Calculated properties

rev-vdW-DF2 run on m-HfO2(-111) surface without adsorbates, band of the rock of CH3 bonded to N (the 2nd highest in wavenumber of 3 such; 3 modes per cell) at the reacting site after the step SiMe3(NMe2) → SiMe3* + NMe2*, 1.3 nm² cell (remark: not checked against measurements; the product may have lower forms) finished: infrared intensity (per cell, field normal to the surface) = 3.4 km/mol
rev-vdW-DF2 run on (0001)-oriented SiC (4H polytype) with one OH bonded to each uppermost silicon atom, band of the antisymmetric Si-O stretch of O bonded to two Si (one mode per cell) at the reacting site after the step O-H* + SiMe3(NMe2) → O-SiMe3* + HNMe2, 1.0 nm² cell (remark: not checked against measurements; an idealized termination; the product may have lower forms) finished: infrared intensity (per cell, field normal to the surface) = 310 km/mol
rev-vdW-DF2 run on β-phase Si3N4 (0001) surface with areal densities of 6.0 NH2/nm² and 6.0 NH/nm², band of the C-H stretch of CH3 bonded to N (the highest in wavenumber of 3 such; one mode per cell) at the reacting site after the step N-H* + HfCp(NMe2)3 → N-Hf(C5H5)(NMe2)2* + HNMe2, 1.5 nm² cell (remark: not checked against measurements; the product may have lower forms) finished: infrared intensity (per cell, field normal to the surface) = 2.3 km/mol
PBEsol run on a-Al2O3 with 7.2 surface OH sites per nm², band of the antisymmetric C-H stretch of CH3 bonded to Si (6 modes per cell) at the reacting site after the step O-H* + SiMe3(NMe2) → O-SiMe3* + HNMe2, 1.1 nm² cell (remark: not checked against measurements; one small patch, and a learned potential made the glass; the product may have lower forms) finished: infrared intensity (per cell, field normal to the surface) = 19 km/mol
HSE06-D3(BJ) run on NH2/H-terminated AlN(10-10) (one NH2 on each surface Al, one H on each surface N), band of the Al-N stretch of NH2 bonded to Al (mixed with the motion of the slab's own bonds; one mode per cell) at the reacting site after the step N-H* + HfCl4 → N-HfCl3* + HCl, 0.9 nm² cell (remark: not checked against measurements; the product may have lower forms) finished: infrared intensity (per cell, field normal to the surface) = 23 km/mol
PBEsol run on Si(110) with adsorbed H covering the rest of the surface, band of the bend of SiH bonded to two Cl and Si (the lower in wavenumber of 2 such; one mode per cell) at the reacting site after the step SiHCl3(g) → SiHCl2* + Cl* (at two bonded surface atoms (bare Si and bare Si)), 1.3 nm² cell (remark: not checked against measurements; the product may have lower forms) finished: infrared intensity (per cell, field normal to the surface) = 48 km/mol
PBEsol run on hydrogen-terminated Ge(001) 2×1 surface, band of the symmetric Ge-H stretch of GeH2 bonded to two Ge (2 modes per cell) at the reacting site before the step H* + H* → H2(g) (with both atoms from the first of two neighbouring top atoms that aren't dimerised (GeH-H and GeH-H); each site atom also has an outer H), 2.6 nm² cell (remark: not checked against measurements; rough, from few k-points) finished: infrared intensity (per cell, summed over both in-plane directions) = 380 km/mol
PBEsol run on a-SiO2 with 4.1 surface OH sites per nm², band of the rock of CH3 bonded to Si (the highest in wavenumber of 3 such; 2 modes per cell) at the reacting site after the step O-H* + SiMe3Cl → O-SiMe2Cl* + CH4, 1.5 nm² cell (remark: not checked against measurements; one small patch, and a learned potential made the glass; the product may have lower forms) finished: infrared intensity (per cell, field normal to the surface) = 33 km/mol
r2SCAN+rVV10 run on clean Si0.25Ge0.75(001)-2×1, band of the Si-H stretch of SiH bonded to two Ge and Si (one mode per cell) at the reacting site after the step GeH4(g) → GeH3* + H* (at the two atoms of one dimer (bare Si and bare Si)), 2.5 nm² cell (remark: not checked against measurements; this method's intensities are noisy on Si and Ge, and weak ones by twofold or more; the product may have lower forms) finished: infrared intensity (per cell, field normal to the surface) = 15 km/mol
r2SCAN+rVV10 run on bare Ru(0001) surface, band of the Al-Cl stretch of Cl bonded to Al (one mode per cell) at the reacting site after the step AlCl3 → AlCl2* + Cl*, 1.0 nm² cell (remark: not checked against measurements; the product may have lower forms) finished: infrared intensity (per cell, field normal to the surface) = 56 km/mol
rev-vdW-DF2 run on Si0.5Ge0.5(100), with OH on each dimer's Si and H on its Ge, on alternate sides of the row, band of the bend of GeH bonded to Ge and two Si (4 modes per cell), 1.2 nm² cell (remark: not checked against measurements; one random arrangement of the alloy) finished: infrared intensity (per cell, field normal to the surface) = 2.7 km/mol
r2SCAN+rVV10 run on hydroxylated (010) surface of β-Ga2O3 with terminal and bridging OH densities of 5.8 and 5.8 nm⁻² respectively, band of the O-H stretch of hydrogen-bonded OH bonded to two Ga (the 3rd highest in wavenumber of 4 such; 2 modes per cell), 1.4 nm² cell (remark: not checked against measurements; noisy force constants) finished: infrared intensity (per cell, field normal to the surface) = 110 km/mol